Calculated properties

Calculations on a ferroelectric Pca2_1 Hf0.5Zr0.5O2(111) film sandwiched between Ru(0001) electrodes under short-circuit conditions (6 cation planes thick, ordered alloy, hcp Ru strained to fit the film, single domain, polarization counted from cubic fluorite, with Ga in place of all the outermost cations and 1/2 O removed for each outermost cation at its top interface, polarized away from the top interface, planes counted from the interface that the polarization points away from) with r2SCAN+rVV10 (remark: not checked against measurements) yield a mean cation Bader charge q_Bader in cation plane 1 of 1.56 e, a mean cation Bader charge q_Bader in cation plane 2 of 2.67 e, a mean cation Bader charge q_Bader in cation plane 3 of 2.68 e, a mean cation Bader charge q_Bader in cation plane 4 of 2.68 e, a mean cation Bader charge q_Bader in cation plane 5 of 2.68 e and a mean cation Bader charge q_Bader in cation plane 6 of 2.53 e.
With r²SCAN, we obtain for tetragonal (P42/nmc) Hf0.5Zr0.5O2 with Ge on 6.25% of the cation sites and Ce on 6.25% of the cation sites (stress-free, one quasi-random Hf14Zr14Ge2Ce2O64 cell) (remark: not checked against measurements) a shortest axis of the pseudocubic unit cell of 5.086 Å, a b_pc (a_pc ≤ b_pc ≤ c_pc) of 5.098 Å and a longest pseudocubic lattice constant of 5.253 Å.
Calculations on the etch step (*C)3CH + Br(g) → (*C)3C• + HBr(g) (Br• taking H) on H-saturated diamond(111) surface with each top C bearing one H (0.88 nm² surface cell) with HSE06-D3(BJ)//r2SCAN+rVV10 (remark: not checked against measurements; its electronic state is in doubt; the gas has taken charge in one state, which semilocal DFT tends to put too low; without the halogen atom's spin-orbit coupling) yield an adsorption energy of the reactant in the initial state, negative when bound of -0.66 eV.
With B2GP-PLYP-D3(BJ)//ωB97X-D3(BJ), we obtain for the gas-phase dissociation LaCp2Br → LaCpBr + Cp (remark: not checked against measurements) a bond dissociation energy D_0 of 4.60 eV.
With r²SCAN, we obtain for InP (F-43m) with Tl on 3.12% of the In sites (6.1×10²⁰ cm⁻³) (periodic array of neutral dopants, at the undoped r2SCAN+rVV10 lattice, no spin-orbit coupling) (remark: not checked against measurements) a computed band gap E_g of the undoped host of 1.076 eV and a computed gap between occupied and unoccupied bands of the doped supercell at the sampled k-points of 1.014 eV.
Calculations on an ordered monolayer of the carboxylic acid C13H23F3O2 (R-COOH → RCOO* + H*, R = 12,12,12-trifluorododecyl, H* on a surface anion) on unpassivated (110) face of rutile-structured TiO2 (2.61 molecules/nm², 1 per cell) with optB88-vdW on rev-vdW-DF2 geometries (remark: not checked against measurements; sensitive to the slab's thickness) yield an energy of reaction per attached molecule starting from the unfunctionalised substrate and the gas (negative if downhill) of -3.15 eV.
Calculations on Al(CH3CH(CH3)O)(CH3)2(g) + CH3SH(g) → Al(CH3S)(CH3)2(g) + CH3CH(CH3)OH(g) with r2SCAN-D4//ωB97X-D3(BJ) (remark: the same calculation in ωB97M-V missed its lab check on activation energies; the saddle lies below the separated products) yield an enthalpy barrier at 298 K with respect to the free reactants on the singlet potential energy surface of -39.5 kJ/mol.
With rev-vdW-DF2, we obtain for the band of the antisymmetric C-H stretch of CH3 bonded to Si (6 modes per cell) at the reacting site before the step O-SiMe3* + AlCl3 → O-AlCl2* + SiMe3Cl (earlier: SiMe3(NMe2) binds at O-H and loses NMe2 as HNMe2) on OH-terminated α-cristobalite SiO2(101) with 4.9 single Si-OH groups per nm² (cell area 1.6 nm²) (remark: not checked against measurements) an out-of-plane IR intensity per cell of 14 km/mol.
Calculations on cyclo[C(CH2CH3)(SiCl2)CHCHCHCH] adsorbed on Ni/Si-terminated NiSi(010) (axes b < a < c) with rev-vdW-DF2 yield a max. Si-Cl bond length (adsorbate) of 2.16 Å.
With r2SCAN+rVV10//rev-vdW-DF2, we obtain for the reaction Hf(cyclo[CCHCHCHCH])Cl3* → HfCl3* + cyclo[CCHCHCHCH]* on Si-terminated HfSi(210) (axes b < c < a) (remark: the same calculation in rev-vdW-DF2 missed its lab check; an adsorbate's ring lies on the surface, and has nearly left its metal; the saddle has no imaginary mode on a rigid slab) an activation barrier relative to the adsorbed reactant of 0.34 eV.
With r2SCAN+rVV10, we obtain for HCl-covered Si(111)-(2×2) adatom–rest-atom reconstruction (5.9 HCl per nm², starting from the bare surface) (1.53 nm² surface cell) (remark: a rebuilt layer, which a real surface needn't reach) a broken back-bond count per simulation cell of 9.
With HSE, we obtain for an O-vacancy defect near the HfO2(100) (orthorhombic)/SiO2 (amorphous) interface (orthorhombic HfO2, 5.7 Å from interface 2, Hf CN = 3) (remark: one site in one model) a spin-only total magnetic moment of the supercell, charge state +2 of 0.00 Bohr magnetons and a shortest Hf-Hf distance across the vacancy in charge state +2 of 3.83 Å.